Calculated properties

Calculations on the (111) face of Ti6In2O [Fm-3m, cubic] (9.5 Å film) with DFT-PBEsol yield a computed band gap of 0.0 eV.
Calculations on V4Cu3Ni [Fmm2, orthorhombic] with SevenNet-l3i5 (machine-learned potential) yield a ΔEf of 0.1 eV/atom.